Formula & System & Functional & Remark & Hf 4f7/2 BE (vs. E_vac of the adsorbate-free surface, one-point calibration to experiment) [eV] \\
\hline
fluorinated (-111) facet of m-HfO2 (θ_F = 18.3 nm⁻²) & surface Hf atom (bonded to 4 F and O, and to 2 N of the adsorbate; 0.1 Å below the adsorbate-free surface's top heavy atom) beside intact adsorbed SiH(NMe2)3, areal coverage of 0.76 per square nanometer & PBEsol ΔSCF on r2SCAN+rVV10 geometries & its lab check passed, but had no case like this; the surface is metastable, as it has a lower form; its calibration, in a metal, may not carry over; a bond of the surface opens; less sure for a transition metal in a compound & 24.35 \\